Computed values

When the loss of one H atom from adsorbed CH3CH(CH3)OH to the Ru(0001) surface, leaving CH3CH(CH2)OH* and H*, at a C2H5 precoverage of 4.9 per nm² (1.02 nm² cell) is calculated with RPBE//rev-vdW-DF2 (remark: the layer has a lower arrangement that the search missed; the search may have missed a lower arrangement of the layer), the ΔΔE_TS (covered − clean, each vs. gas phase) is 1.14 eV.

We ran RPBE//rev-vdW-DF2 on the reaction Mo(C6H6)2* + O* → Mo(cyclo[CCHCHCHCHCH])(C6H6)* + OH* on Mo(111) and found that its reaction barrier referenced to the separately adsorbed reactants is 0.86 eV.

We ran DFT-HSE06 on Ge on Zn's site in zinc-blende ZnSe in F-43m (in its lowest form at each charge) (remark: not checked against measurements) and found that its triply degenerate eigenvalue of the elastic dipole tensor (q = +1, E_F = E_v, > 0 for dilatation of the crystal) is 4.5 eV.

We ran r2SCAN ΔSCF on r2SCAN+rVV10 geometries on a surface Ta atom (bonded to 5 N, and to Ga of the adsorbate; 0.7 Å below the adsorbate-free surface's top heavy atom) beside reacted GaCl3 (split into Cl2Ga (on Ta) and Cl (on Ta)) on clean, distorted cubic TaN(100) surface (coverage 0.65 per nm²) (remark: its lab check passed, but had no case like this; the thin slab distorts; the surface is metastable, as it has a lower form; the slab is probably too thin, so it may be 0.4 eV off; its calibration, in a metal, may not carry over; other products may be lower) and found that its E_B(Ta 4f7/2) (E_F = 0, calibrated to one experimental line) is 23.68 eV.

When the recoil ejection of N from the surface of AlN(0001), with OH on three in four of the top Al atoms and H2O on the rest (kick along the outward normal to the N atom, which has 4 N-Al bonds to the surface and lies 2.87 Å below the highest atom, 1.00 nm² cell at 0 K, one trajectory after a recoil of 16.32 eV) is calculated with r2SCAN molecular dynamics, the local magnetic moment in the atomic spheres of the N at 3.66 fs is 0.00 μ_B, the local magnetic moment in the atomic spheres of the N at 7.65 fs is 0.00 μ_B, the local magnetic moment in the atomic spheres of the N at 11.51 fs is 0.00 μ_B, the local magnetic moment in the atomic spheres of the N at 17.58 fs is 0.90 μ_B, the local magnetic moment in the atomic spheres of the N at 25.24 fs is 1.17 μ_B and the local magnetic moment in the atomic spheres of the N at 33.28 fs is 1.41 μ_B.

We ran DD-PBE0 on HSE06 geometries on substitutional Te on the P site neighboring H at an interstitial site in zinc-blende GaP in F-43m, #216 (charge +1, spin 1/2, about Cs symmetry, nucleus: Ga with 4 P at 2.36 to 2.62 Å, with the most spin) (remark: this charge is never the stable one; the isotropic part lacks core polarization) and found that its ⁶⁹Ga isotropic hyperfine coupling is 1153 MHz and its axial hyperfine coupling constant b of ⁶⁹Ga (with A∥ = a + 2b) is 61.2 MHz.

When thermal ALD of W on W(110) from WBr5, then B2H6 (doses: 10 Pa for 2 s then 100 Pa for 10 s, with 5 s purges) is calculated with a mean-field microkinetic model on rev-vdW-DF2 (worse than guessing on published processes) (remark: this model missed its lab check; no growth of W, with solid WB favoured; that may be false, as this functional puts deposition too far uphill), the net W gain per ALD cycle at a substrate temperature of 200 °C is 0.00 atoms/nm².

When gaseous PH2(OiPr) (name: isopropoxyphosphine) is calculated with binary-encounter-Bethe (BEB) theory on G0W0 levels//ωB97X-D3(BJ) (remark: this method missed its lab check), the maximum total electron-impact ionization cross section is 14.6 Å².

We ran r2SCAN-D4//ωB97X-D3(BJ) on the gas-phase dissociation ScCl3(PMe3) → ScCl2(PMe3) + Cl (remark: not checked against measurements) and found that its dissociation energy at 0 K is 5.49 eV.

We ran DFT-HSE06 on substitutional C on the O site neighboring substitutional Ta on the Hf site in HfZrO4 in Pc, #7 (an ordered alloy, in its lowest form at each charge) (remark: not checked against measurements) and found that its lowest principal value of the force dipole tensor at defect charge q = +3, Fermi level at the top of the valence band (positive when it dilates the crystal) is 0.0 eV, its elastic dipole P_mid (intermediate eigenvalue, positive for outward expansion of the crystal), charge +3, E_F = VBM is 7.3 eV and its P_1 in the +3 charge state for E_F = E_v (elastic dipole principal values ordered P_1 ≥ P_2 ≥ P_3, positive for dilatation of the crystal) is 10.8 eV.

We ran DFT-HSE06 on substitutional Sr on the Hf site neighboring Li at an interstitial site in m-HfO2 (charge 0, spin 1/2, about C1 symmetry, nucleus: Hf with 7 O at 2.02 to 2.21 Å, 2.2 Å from the atom with the most spin) (remark: this charge is never the stable one) and found that its site spin magnetisation (Voronoi-cell integration) is -0.004 electrons and its d-orbital spin population in the atom's PAW sphere is -0.004 electrons.

When the reaction Hf-O + NH3 → Hf-NH2 + H-O of one molecule with one Hf-O bond in HfAl2O5 in non-crystalline form (lowest found in a search over such bonds) is calculated with r2SCAN on r2SCAN+rVV10 geometries (remark: the same calculation in r2SCAN+rVV10 missed its lab check on reaction energies; a learned potential made the glass; the search is unsure in glasses with a metal), the reaction energy relative to the gas-phase molecule and the pristine glass (negative = exothermic) is -0.20 eV.

When an extra Sc atom in porous organosilicate glass (SiCOH) with two methyl groups to three Si (charge +1, mean over cells) is calculated with PBEsol on r2SCAN geometries (remark: not checked against measurements; the glass is a bond-switching model; a lower path may be missing; a saddle is unconfirmed), the diffusion barrier for 10 Å of travel starting at the global-minimum site is 2.90 eV.

We ran r2SCAN+rVV10 on a Pca2_1 Hf0.5Zr0.5O2(111) ferroelectric capacitor with Pt(111) electrodes under short-circuit boundary conditions (6 cation planes thick, ordered alloy, fcc Pt strained to fit the film, abrupt single-domain model, polarization counted from cubic fluorite, with 1/2 H added for each outermost cation at its top interface, polarized away from the top interface) (remark: not checked against measurements; an electrode reconstructed in the reference capacitor; includes any change in the interface's reconstruction) and found that its interface hydrogenation energy with respect to the stoichiometric interface and H2 at 0 K, with no corrections applied is -0.15 eV per H added.

We ran DFT-r2SCAN on a free-standing (010) slab, 3 nm thick, of NiSi in Pnma, #62 (18 atomic layers, with 3.5 H atoms/nm² adsorbed in an ordered layer on the top face, 300 K, current along [100]) (remark: not checked against measurements) and found that its ballistic conductance per width G/W at -0.2 eV relative to the Fermi level is 18.3 G₀/nm, its ballistic conductance per width G/W at -0.1 eV relative to the Fermi level is 18.6 G₀/nm, its ballistic conductance per width G/W at +0.1 eV relative to the Fermi level is 21.2 G₀/nm and its ballistic conductance per width G/W at +0.2 eV relative to the Fermi level is 22.3 G₀/nm.

When the etch step (*Si)(*SiH)2Si• + IF5(g) → (*Si)(*SiH)2SiF + IF4(g) (the dangling bond taking F from IF5) on hydrogen-terminated silicon (110) with one Si-H bond per top-layer atom (1.25 nm² cell) is calculated with HSE06-D3(BJ)//r2SCAN+rVV10 (remark: this method missed its lab check on barriers; semilocal DFT tends to lower or remove radicals' barriers), the reaction barrier measured from the adsorbed initial state is 0.37 eV and the barrier height relative to the separated reactants is -0.11 eV.

We ran LAK on r2SCAN geometries on an O atom (bonded to 2 Ga and 1 Zn; to 2 Ga without the defect; 3.22 Å from the defect) at an O vacancy holding two H (charge +2; as one H on metal and a hydroxyl; the missing O was bonded to 2 Ga and 1 Zn; nearest metals Ga at 1.5 Å, Zn at 2.4 Å, Ga at 2.5 Å, Zn at 3.1 Å and Zn at 3.3 Å) in amorphous gallium-zinc oxide (1:1 Ga:Zn) (remark: such values missed their lab check; a learned potential made the glass) and found that its oxygen-17 quadrupolar coupling C_Q is 5.41 MHz.

When brittle cleavage along a (111) sheet of Mo solutes occupying Rh lattice sites in Rh in Fm-3m, #225 (4.0 Mo per nm² or 1 per 4 primitive cells of the plane, neutral cell, cut between atomic planes 2.19 Å apart) is calculated with r2SCAN+rVV10 on r2SCAN geometries (remark: not checked against measurements; r2SCAN probably overstates the clean faces' magnetism), the change in rigid work of separation per Mo atom relative to the pure crystal is 0.56 eV, the peak cohesive stress in unrelaxed cleavage, approximated by the stress at r2SCAN's peak-stress opening is 38.7 GPa and the relative change in cohesive strength vs. the pure crystal (estimated at the r2SCAN peak-stress separation) is 4.4 %.

When a free-standing (0001) film of 4 cation layers cut from hexagonal (P-3m1) La2O3 (indexed on a 3.9 × 3.9 × 6.1 Å cell, 2×2 cell, with 1 × (O replaced by 2 F) on each face per 53 Å² cell) is calculated with r2SCAN+rVV10 (remark: not checked against measurements; it may have no barrier to the lower form; only metastable), the layer-averaged cation Bader charge (cation layer 1, numbered from the side with the higher vacuum level) is 2.12 e, the layer-averaged cation Bader charge (cation layer 2, numbered from the side with the higher vacuum level) is 2.07 e, the layer-averaged cation Bader charge (cation layer 3, numbered from the side with the higher vacuum level) is 2.08 e and the layer-averaged cation Bader charge (cation layer 4, numbered from the side with the higher vacuum level) is 2.12 e.

When the aqueous cleavage of the Si-O bond of Si(CH3)2(OH)-OSi(OH)3 (a cluster model of a low-k organosilicate) by F⁻ with NH4⁺ (3 further explicit waters, etchant at 1 mol/L, its parts already together, associative path) is calculated with PBE0-D3(BJ)/SMD//B3LYP-D4 (remark: this method missed its lab check; the change with temperature is unreliable), the base-10 logarithm of the per-bond Eyring rate in s⁻¹ at 80 °C and a pre-associated etchant concentration of 1 mol L⁻¹ is 0.4.

We ran r2SCAN+rVV10 on an O atom (in HO3Ru; bonded to H and Ru, and to Ge of the surface) of reacted RuO4 (split into GeHO3Ru (with GeH from the slab, on Ge) and O (on Ge)) on Ge(100)-(2×1), with one H on each dimer atom (coverage 0.78 per nm²) (remark: other products may be lower) and found that its r(O-H) is 0.97 angstrom, its r(O-Ru) is 2.04 angstrom, its d(O–Ge_surf) is 2.04 angstrom and its height z (z = 0 at the top heavy atom of the adsorbate-free surface) is 2.0 angstrom.

We ran HSE06-D3//r2SCAN+rVV10 on SiH2(NHtBu)2 adsorbed on bare GaAs(110) (coverage 0.55 per nm², intact) (remark: the same calculation in r2SCAN+rVV10 missed its lab check) and found that its energy of adsorption, negative when adsorption is favorable is -1.47 eV.

We ran DFT-r2SCAN on substitutional Sr on the Zn site in ZnInGaO4 in R3m, #160 (ordered model, neutral) and found that its on-site spring constant k_min of strontium in the most compliant direction is 11.2 eV/Å², its middle eigenvalue of the on-site force-constant matrix of Sr is 11.2 eV/Å² and its on-site spring constant k_max of strontium in the direction of greatest stiffness is 17.6 eV/Å².

When an O atom (bonded to 2 Ga and 1 Zn; to 2 Ga and 2 Zn without the defect; 3.31 Å from the defect) at an O vacancy holding one H (charge +1; as H on metal; the missing O was bonded to 1 In, 1 Ga and 1 Zn; nearest metals Ga at 1.8 Å, Zn at 2.3 Å, In at 2.6 Å, Ga at 3.2 Å and Zn at 3.3 Å) in a-In–Ga–Zn–O with cation ratio In:Ga:Zn = 1:2:1 is calculated with DFT-r2SCAN (remark: not checked against measurements; a learned potential made the glass; without the cell's charged background, about 0.2 eV higher per unit of positive charge; with the core hole its sign may differ), the O 1s BE shift (initial state only) vs. mean O BE of the defect-free film is -0.35 eV and the ΔE_B(O 1s, initial state) with respect to the same site in the defect-free cell is -0.34 eV.